{"compound": "Cu2Ba2O5", "space_group": "Pna2_1", "method": "phonons at Γ and the response to a field (r²SCAN+U)", "εs (AMSET input)": 11.4, "polar phonon effective energy ħω_eff [meV]": 31}
{"compound": "LuBO3", "space_group": "Imma", "method": "PBE0", "ε∞": 3.37, "frequency of the softest optical mode at the Brillouin-zone center [1/cm]": -187, "highest zone-centre vibrational frequency including the LO shift [1/cm]": 1467}
{"compound": "ZnCuSe2", "space_group": "P3m1", "method": "DFT (r2SCAN)", "width of the transparency window above the lowest plasmon [eV]": 0.59, "photon-energy span of the hyperbolic band [eV]": 0.00, "CIE 1976 a,b chroma": 19, "lightness in CIE L*a*b* colour space": 32, "a* (CIE 1976 L*a*b*)": -5, "b*": -18}
{"compound": "BiLa2O2", "space_group": "Cmce", "method": "r²SCAN+rVV10", "theoretical density [g/cm³]": 7.33, "ΔE vs. competing phases [meV/atom]": -108, "cohesive energy of the solid [eV atom⁻¹]": 6.29}